Crystal & Space group & Case & experiment & Method & Remark & Result \\
\hline
tetragonal HfTiMn$_{2}$Cu$_{8}$Ga$_{4}$ & I4/mmm, tetragonal & - & - & r²SCAN & - & magnetic moment per atom 0.5 μB/atom \\
Mo2CrTaN4 & P-3m1 & - & - & TM & - & DOS near E$_{F}$ (about ±0.2 eV) 0.466 states/eV per atom \\
CO2 & P42/mnm & at 1.5 GPa & - & PBEsol0 & - & computed direct band gap 9.657 eV \\
rhombohedral Ag$_{3}$VS$_{3}$Te & R3m, rhombohedral & - & - & DD-RSH-CAM & - & computed direct band gap 2.346 eV \\
monoclinic Ba$_{2}$Sr$_{4}$N$_{3}$H$_{3}$ & C2/m, monoclinic & - & - & r²SCAN+rVV10 & - & cell volume per atom 20 Å³/atom \\
triclinic C$_{20}$H$_{16}$Br$_{2}$ & P$\bar{1}$, triclinic & (001) plane strained biaxially by +1.5% & - & r²SCAN+rVV10 & doubtful & electron effective mass m* 1.65 m_0 \\
V4Nb3 & R-3m & - & - & r²SCAN & - & DOS near E$_{F}$ (about ±0.2 eV) 1.629 states/eV per atom \\
trigonal Al$_{4}$B$_{2}$As$_{5}$Sb & P3m1, trigonal & fixed Ga$_{4}$B$_{2}$As$_{5}$Sb cell & - & GGA-PBEsol & - & Hill-averaged shear modulus G$_{H}$ 41.62 GPa; Young's modulus (Voigt–Reuss–Hill average) 106.7 GPa; elastic stiffness constant C$_{11}$ 135.3 GPa; elastic stiffness constant C$_{12}$ 46.72 GPa; elastic stiffness constant C$_{13}$ 46.50 GPa; elastic stiffness constant C$_{33}$ 188.7 GPa \\
Fr2AsOF5 & I4mm & - & - & HSE & - & computed direct band gap 5.261 eV \\
monoclinic In$_{5}$AlGa$_{2}$PAs$_{7}$ & Pm, monoclinic & (100) plane strained biaxially by -3% & - & r²SCAN & - & computed band gap 0.5 eV \\
monoclinic MgGeAl$_{2}$In$_{2}$O$_{8}$ & Cm, monoclinic & - & - & DD-r²SCANH & - & computed band gap 3.7 eV \\
cubic CaSiO3 perovskite & Pm-3m & -4.5% uniaxial strain along [001], other dimensions held & - & rMGGAC & doubtful & m$_{h}$* (harmonic average over directions) 0.908 m_0 \\
zircon-type LaVO$_{4}$ & - & +2% strain applied along the [100] axis & - & GGA-PBEsol & - & electron effective mass m* 1.20 m_0 \\
monoclinic Mo$_{4}$Rh$_{8}$Co$_{3}$Ni & Cm, monoclinic & (010) plane strained biaxially by -1% & - & HSE & - & computed band gap 0.0 eV \\
SnS$_{2}$ & - & sheet, biaxial in-plane strain ε = +3% & - & SCAN & - & computed band gap 2.0 eV \\
monoclinic AlBPSb & Pm, monoclinic & (001) plane strained biaxially by -1% & - & GGA-PBEsol & - & computed band gap 0.0 eV \\
Bi4P2Se3 & P-3m1 & on the lattice of Bi4As2Se3 & - & rev-vdW-DF2 & - & computed direct band gap 0.198 eV \\
cubic NaScRuH$_{6}$ & F$\bar{4}$3m, cubic & fixed NaLaRuH$_{6}$ cell & - & PBEsol+U+SOC & - & electron effective mass m* 1.02 m_0 \\
monoclinic Pb$_{7}$STe$_{6}$ & C2/m, monoclinic & (001) plane strained biaxially by +0.5% & - & HSE & - & computed direct band gap 1.081 eV \\
tetragonal PbO$_{2}$ & I4$_{1}$/amd, tetragonal & - & PbO2 (β, P42/mnm): optical gap 1.7 eV & HSE & - & computed band gap 0.8 eV \\
hexagonal Au$_{6}$In$_{2}$SnSb & P$\bar{6}$m2, hexagonal & - & - & SCAN & doubtful: it includes the strain energy of another functional's geometry & enthalpy of formation 0.0 eV/atom \\
monoclinic Mg$_{2}$Pb$_{3}$GeSn$_{2}$Se$_{8}$ & C2/m, monoclinic & - & - & vdW-DF2 & - & computed direct band gap 0.192 eV \\
IrPtGe2Si2 & R-3m & +2.4% biaxial strain in the (0001) plane & - & r²SCAN & - & cell parameter a 4.213 Å; c-axis length 19.82 Å; ρ 9.627 g/cm3; mean nearest-neighbour (NN) spacing 2.511 Å; minimum first-shell distance around Ge 2.534 Å; maximum distance from Ge to its first-shell neighbors 2.551 Å \\
rhombohedral NaGaO$_{2}$ & R$\bar{3}$m, rhombohedral & - & - & TASK & - & electron effective mass m* 0.38 m_0 \\